With r2SCAN+rVV10, we obtain for Na2Cu(C3H2O3N3)4·6H2O (No. 2) a bulk modulus of 33 GPa.

With r2SCAN+rVV10, we obtain for SrAs2P (No. 12) a magnetic moment of 0.00 μB/atom.

With r2SCAN+rVV10, we obtain for the (10-1) BiSb3S6 surface (No. 11) a semilocal electron affinity of 4.06 eV and a semilocal ionisation energy of 4.94 eV.

Calculations on Cu2BeSiTe4 (No. 82) with DD-r2SCANH with spin-orbit coupling yield a computed band gap of 1.15 eV.

With hybrid DFT (HSE06), we obtain for ScNbO4 (C2/m) a formation energy of -3.22 eV/atom.

Calculations on SrLa5Se8 (No. 82) with r2SCAN+rVV10 yield a magnetic moment of 0.00 μB/atom.

With r2SCAN+rVV10, we obtain for ZrPdCu (No. 129) a bulk modulus of 153 GPa.

Calculations on Na4BaGe2Si10B2O30 (No. 2) with DFT (r2SCAN) yield a magnetic moment of 0.00 μB/atom.